H2O2 adsorbed on bare Si0.5Ge0.5(100), with buckled dimers (p(2×2)) (coverage 0.82 per nm², intact) was studied in r²SCAN+rVV10 (remark: one random arrangement of the alloy; at best metastable, as a reacted form is lower in r2SCAN+rVV10), where its shortest bond from adsorbate O to surface Si equals 1.92 Å, its largest change in O-H bond length on adsorption equals 0.027 Å and its largest change in O-O bond length on adsorption equals 0.016 Å.
PO adsorbed on Ni-terminated δ-Ni2Si(100) (axes b < a < c) was studied in rev-vdW-DF2, where its shortest bond from adsorbate O to surface Si equals 1.77 Å, its shortest bond from adsorbate O to surface Ni equals 2.07 Å, its shortest bond from adsorbate P to surface Ni equals 2.18 Å, its shortest bond from adsorbate P to surface Si equals 2.62 Å and its O-P bond length within the adsorbate equals 1.78 Å.
Within RPBE, OH adsorbed on bare CoSi2(111), ending in a Si-Co-Si trilayer (coverage 0.91 per nm², intact) is found to have a shortest bond from adsorbate O to surface Si of 1.73 Å.
Within rev-vdW-DF2, CO2 adsorbed on Ni/Si-terminated NiSi(010) (axes b < a < c) is found to have a shortest bond from adsorbate O to surface Si of 1.70 Å, a shortest bond from adsorbate C to surface Si of 1.97 Å and a longest O-C bond length within the adsorbate of 1.39 Å.
Within rev-vdW-DF2, acac adsorbed on Si-terminated PtSi(011) (axes b < a < c) (acac: acetylacetonate) is found to have a shortest bond from adsorbate O to surface Si of 1.71 Å, a longest C-C bond length within the adsorbate of 1.49 Å and a C-O bond length within the adsorbate of 1.33 Å.
Within rev-vdW-DF2, OSiO(ads) on Mo3Si(110) with Si termination is found to have a shortest bond from adsorbate O to surface Si of 1.72 Å, a shortest bond from adsorbate Si to surface Mo of 2.47 Å, a shortest bond from adsorbate Si to surface Si of 2.51 Å and a longest O-Si bond length within the adsorbate of 1.67 Å.
SiH2OH/t-WSi2(112) (Si-terminated) was studied in rev-vdW-DF2 (remark: some starts fell apart, so it may be short-lived), where its shortest bond from adsorbate O to surface Si equals 1.81 Å, its shortest bond from adsorbate Si to surface W equals 2.52 Å, its shortest bond from adsorbate Si to surface Si equals 2.65 Å, its O-H bond length within the adsorbate equals 0.98 Å, its O-Si bond length within the adsorbate equals 1.89 Å and its Si-H bond length within the adsorbate equals 1.50 Å.
Within rev-vdW-DF2, atomic O adsorbed on Si-terminated ZrSi2(021) (axes c < a < b) is found to have a shortest bond from adsorbate O to surface Si of 1.71 Å and a shortest bond from adsorbate O to surface Zr of 2.24 Å.
Within rev-vdW-DF2, SiI3OC(CH3)(CHC(CH3)(O)) adsorbed on Si-terminated IrSi(011) (axes b < a < c) (remark: a lower, chelated state may have been missed) is found to have a shortest bond from adsorbate O to surface Si of 1.70 Å, a shortest bond from adsorbate C to surface Si of 1.97 Å, a shortest bond from adsorbate I to surface Si of 2.91 Å, a shortest bond from adsorbate I to surface Ir of 2.85 Å, a longest C-C bond length within the adsorbate of 1.52 Å and a longest C-O bond length within the adsorbate of 1.46 Å.
PO(ads) on TaSi2(10-12) with Si termination was studied in rev-vdW-DF2 (remark: some starts fell apart, so it may be short-lived), where its shortest bond from adsorbate O to surface Si equals 1.75 Å, its shortest bond from adsorbate O to surface Ta equals 2.22 Å, its shortest bond from adsorbate P to surface Si equals 2.26 Å, its shortest bond from adsorbate P to surface Ta equals 2.63 Å and its O-P bond length within the adsorbate equals 1.82 Å.
SiIOH adsorbed on Si-terminated hexagonal MoSi2(10-11) was studied in rev-vdW-DF2, where its shortest bond from adsorbate O to surface Si equals 1.85 Å, its shortest bond from adsorbate Si to surface Mo equals 2.52 Å, its shortest bond from adsorbate Si to surface Si equals 2.73 Å, its O-H bond length within the adsorbate equals 0.98 Å, its O-Si bond length within the adsorbate equals 1.88 Å and its Si-I bond length within the adsorbate equals 2.50 Å.
Within rev-vdW-DF2, surface-bound OSiO on silicon-terminated C54-TiSi2(111) is found to have a shortest bond from adsorbate O to surface Si of 1.70 Å, a shortest bond from adsorbate O to surface Ti of 2.24 Å, a shortest bond from adsorbate Si to surface Si of 2.54 Å, a shortest bond from adsorbate Si to surface Ti of 2.88 Å and a longest O-Si bond length within the adsorbate of 1.77 Å.